| Formula | Case | Functional | Remark | ΔE(upright or heaped − flat-lying) [eV] |
|---|---|---|---|---|
| adsorbed aluminum cluster of 5 atoms on clean RuAl(110) | no reaction with the surface | RPBE | the same calculation in r2SCAN+rVV10 missed its lab check; a larger cell may hold a lower, longer shape | 0.85 |
| Bi_2 on clean rutile TiO2(110) | no reaction with the surface | PBEsol | the same calculation in r2SCAN+rVV10 missed its lab check; depends on the slab's thickness | 0.49 |
| Fe6 cluster on Mo(110) | no reaction with the surface | r2SCAN+rVV10 | this method missed its lab check | 1.11 |
| a 6-atom Mg cluster on monolayer 1T-HfS2 | unreacted with the surface | r2SCAN+rVV10 | this method missed its lab check; the flat form isn't level | -0.54 |
| Ag_6/ML-MoSe2 (ML = monolayer) | no reaction with the surface | PBEsol | the same calculation in r2SCAN+rVV10 missed its lab check; the flat form isn't level | -0.29 |
| 3-atom In nanocluster on the CH3-capped Si(111) surface, one CH3 per top Si atom | no reaction with the surface | r2SCAN+rVV10 | this method missed its lab check | 0.04 |
| cluster of 4 Rh atoms on the bare monoclinic WO3(001) surface | no reaction with the surface | rev-vdW-DF2 | the same calculation in r2SCAN+rVV10 missed its lab check | 0.19 |
| Ni_2/m-HfO2(-111) with 2.3 terminal OH/nm² and 2.3 bridging OH/nm² | no reaction with the surface | r2SCAN+rVV10 | this method missed its lab check; the heaped form may be barely stable, or a saddle | 1.53 |
| adsorbed iron cluster of 5 atoms on clean GaAs(110) | no reaction with the surface | r2SCAN+rVV10 | this method missed its lab check; a larger cell may hold a lower, longer shape; rests on an intact structure that is metastable against reacting with the surface; the heaped form may be barely stable, or a saddle; its magnetic state differs between methods; the flat form isn't level | -0.24 |
| adsorbed iron cluster of 4 atoms on clean TiC(100) | no reaction with the surface | r2SCAN+rVV10 | this method missed its lab check | 1.44 |
| Fe_5 on F-terminated TiN(111), F filling every site of the next N layer | no reaction with the surface | RPBE | the same calculation in r2SCAN+rVV10 missed its lab check; a larger cell may hold a lower, longer shape; rests on an intact structure that is metastable against reacting with the surface; an idealized termination | -1.17 |
| cluster of 6 Co atoms on the bare monoclinic ZrO2(-111) surface | no reaction with the surface | r2SCAN+rVV10 | this method missed its lab check; the flat form isn't level | -0.25 |
| adsorbed Rh cluster of 4 atoms on alpha-cristobalite SiO2 (101) having 4.9 NH2 sites per nm² | no reaction with the surface | PBEsol | the same calculation in r2SCAN+rVV10 missed its lab check; may include a change of the surface itself; rests on an intact structure that is metastable against reacting with the surface; the surface is metastable, as it has a lower form; the flat form isn't level | 0.09 |
| Sb_4 cluster on a 1T-PtSe2 monolayer | no reaction with the surface | PBEsol | the same calculation in r2SCAN+rVV10 missed its lab check | -1.35 |
| adsorbed manganese cluster of 4 atoms on clean ZrN(100) | no reaction with the surface | RPBE | the same calculation in r2SCAN+rVV10 missed its lab check; the program warned about an electronic state | 0.02 |
| adsorbed gold cluster of 5 atoms on clean InP(110) | no reaction with the surface | r2SCAN+rVV10 | this method missed its lab check; may include a change of the surface itself; rests on an intact structure that is metastable against reacting with the surface; the flat form isn't level | 0.74 |
| 6-atom Bi cluster on the bare, p(2×2)-reconstructed Ge(100) surface with buckled dimers | no reaction with the surface | PBEsol | the same calculation in r2SCAN+rVV10 missed its lab check; may include a change of the surface itself | 0.43 |
| a 5-atom Co cluster on monolayer MoTe2 | unreacted with the surface | PBEsol | the same calculation in r2SCAN+rVV10 missed its lab check; an atom lies within the surface; rests on an intact structure that is metastable against reacting with the surface; the flat form isn't level | -1.00 |
| adsorbed niobium cluster of 5 atoms on clean GaN(10-10) | no reaction with the surface | rev-vdW-DF2 | the same calculation in r2SCAN+rVV10 missed its lab check; a larger cell may hold a lower, longer shape | 0.79 |
| Nb4 cluster on Al(111) | no reaction with the surface | RPBE | the same calculation in r2SCAN+rVV10 missed its lab check; rests on an intact structure that is metastable against reacting with the surface | 0.78 |
| a 6-atom Pt cluster on β-Si3N4(10-10) with 4.5 NH2 and 4.5 NH per nm² | unreacted with the surface | rev-vdW-DF2 | the same calculation in r2SCAN+rVV10 missed its lab check; an atom lies within the surface; a lower flat form between the capping groups may have been missed; rests on an intact structure that is metastable against reacting with the surface; the flat form isn't level | 0.44 |
| Re_6/ML-MoS2 (ML = monolayer) | no reaction with the surface | rev-vdW-DF2 | the same calculation in r2SCAN+rVV10 missed its lab check | -2.56 |
| cluster of 4 Pd atoms on the clean (100) surface of distorted cubic TaN | no reaction with the surface | RPBE | the same calculation in r2SCAN+rVV10 missed its lab check; a soft, vacancy-free slab, unlike the real crystal | 0.45 |
| a 5-atom Mn cluster on bare wurtzite ZnO(10-10) | unreacted with the surface | PBEsol | the same calculation in r2SCAN+rVV10 missed its lab check; the flat form isn't level | 0.12 |